DFT results

DFT-r2SCAN run on amorphous Ga-Zn oxide (Ga:Zn = 2:1), Ga atom (bonded to 4 O; 2.26 Å from the defect) at an O vacancy holding two H (charge 0; as two H on metals; the missing O was bonded to 2 Ga and 1 Zn; nearest metals Ga at 2.0 Å, Zn at 2.0 Å, Ga at 2.3 Å, Ga at 3.2 Å and Ga at 3.2 Å) (remark: not checked against measurements; a learned potential made the glass; with the core hole its sign may differ) finished: initial-state Ga 1s binding-energy shift (relative to its element's mean in the defect-free film) = 0.48 eV, initial-state Ga 1s binding-energy shift (relative to the same atom without the defect) = 0.85 eV